Computed values

Crystal & Space group & System & Theory & Result & experiment \\
\hline
polar orthorhombic ZrO2 & - & (111)-oriented surface & r2SCAN & surface energy 1.35 J/m² & ZrO2 (amorphous): mean surface energy = 0.7 J/m² (surface enthalpy, derived from calorimetric data) \\
orthorhombic GaAl2N3 & Cmc2_1, No. 36 & - & an optimally tuned hybrid (PBE-based, with a spin-orbit correction) & calculated excess of the least direct gap over the band gap, by the optimally tuned hybrid 0.00 eV & - \\
orthorhombic CaY2O4 & Pnma, No. 62 & V_O defect & r²SCAN, against HSE06's band edges & O vacancy's donor level below the conduction-band bottom 1.13 eV; defect's deepest level, from the nearer band edge 1.83 eV & - \\
hexagonal WTeSe & P6_3mc, No. 186 & - & HSE06 & calculated least direct gap 1.70 eV & - \\